{"formula": "Na7Li", "sg": "P4/mmm", "case": "(001) surface", "xc": "r²SCAN", "surface energy σ [J/m²]": 0.24}
{"formula": "FeCo₂Al₄(112) slab", "sg": "I4/mmm", "xc": "r²SCAN", "surface energy σ [J/m²]": 2.20}
{"formula": "AgGaCl4", "sg": "P-42c", "xc": "GLLB-SC", "theoretical minimum direct gap minus fundamental gap from GLLB-SC [eV]": 0.00}
{"formula": "Zr₂₅Te₄₈", "sg": "P2/m", "xc": "r²SCAN", "enthalpy of formation [eV atom⁻¹]": -1.07}